Computed values

## hexagonal LaAu$_3$In$_2$ intermetallic in P6$_3$/mmc
r2SCAN meta-GGA results
bulk modulus: 84 GPa

## hexagonal MgCu$_2$Ga intermetallic in P6$_3$/mmc
r2SCAN meta-GGA results
bulk modulus: 97 GPa

## orthorhombic Cd$_2$ZnO$_3$ (cadmium zinc oxide) in Imm2
r2SCAN meta-GGA results
bulk modulus: 119 GPa

## Y8AuP3S4 in R-3m
r2SCAN meta-GGA results
bulk modulus: 89 GPa